DFT results

When Zr4Al3 in P6/mmm (ε_biax = +1.2% in the (0001) plane) is calculated with DFT-PBE, the calculated electronic band gap is 0.00 eV. Experimentally, unstrained Zr4Al3 (P6/mmm) has a band gap of 0 eV (metallic, no gap).

We ran DFT (LDA) on ZrTaSnSe6 in P3m1 (uniaxial [11-20] strain of +1%) and found that its calculated electronic band gap is 0.00 eV.

We ran GW (G0W0@LDA) on Na2Te in Fm-3m and found that its calculated electronic band gap is 3.27 eV.

When ordered Sn0.5Ge0.5Se in Pmn2_1 (ε_biax = +3.6% in the (010) plane, all other strains zero) is calculated with r2SCAN+rVV10, the calculated electronic band gap is 1.05 eV.